Calculations on a sheet of CoPd<sub>5</sub>I<sub>2</sub> with HSE06 (remark: doubtful: this k-mesh is coarse for a metal) yield a work function Φ of 4.6 eV.

With PBE, we obtain for a sheet of ordered Ta<sub>0.5</sub>Nb<sub>0.5</sub>OSe a work function Φ of 5.9 eV.

With PBEsol, we obtain for a sheet of NbS<sub>2</sub> (+1.5% in-plane uniaxial strain perpendicular to the shortest lattice vector) a work function Φ of 6.1 eV.

Calculations on a sheet of VMoS<sub>4</sub> with PBEsol yield a work function Φ of 6.0 eV.

Calculations on a sheet of TiPBr (+3% in-plane uniaxial strain perpendicular to the shortest lattice vector, other dimensions fixed) with PBEsol yield a work function Φ of 5.4 eV.

With PBE, we obtain for a sheet of MoReTe<sub>4</sub> a work function Φ of 4.4 eV.

With LDA, we obtain for a sheet of NbWS<sub>4</sub> (-2% in-plane uniaxial strain perpendicular to the shortest lattice vector) a work function Φ of 6.2 eV.

With r2SCAN, we obtain for a sheet of MoTe<sub>2</sub> a work function Φ of 4.7 eV.